Si₄O₅N₂/Si(001) interface, Si dangling bond (backed by three Si, a model of the Pb1 centre) near the interface, 1.0 Å into the Si from interface 2, total charge 0, reaction: among the atoms of Si-F + H2O, a step that breaks Si-F and Si-O and forms Si-O and Si-F | r²SCAN+rVV10 + transition-state theory with a kT/h prefactor (remark: one path at one site in one model; a more direct path may be much lower; not checked against measurements) | log10 of the forward rate per second (at 125 °C): -18.2 | log10 of the forward rate per second (at 400 °C): -5.3 | log10 of the reverse rate per second (at 125 °C): -8.1 | log10 of the reverse rate per second (at 400 °C): 0.7